Calculated properties

crystal, space group, case, method, remark, result
gaseous VO(OMe), -, name: methoxooxovanadium, ωB97X-D3(BJ), -, shortest V-O distance (center to ligand) 1.595 Å; longest V-O distance (center to ligand) 1.836 Å; O-V-O angle 160 degrees
Cl atom elimination from RuCl(NH2) upon gas-phase electron capture to leave the Ru(NH2)⁻ anion, -, -, B2GP-PLYP-D3(BJ)//ωB97X-D3(BJ), not checked against measurements; a ground state's spin is unsure, thermochemical threshold energy at 0 K 3.39 eV
cubic ruthenium monosilicide, Pm-3m, -, PBEsol + non-self-consistent spin-orbit coupling on rescaled r²SCAN geometries, not checked against measurements, bulk ballistic conductance per area at 300 K (along [1-21]) 0.434 ×10¹⁵ S/m²
diamond cubic Si, Fd-3m, Ce on Si's site, r²SCAN with HSE06 band edges, a further charge may be stable; not checked against measurements, highest stable charge 1 e; lowest stable charge -1 e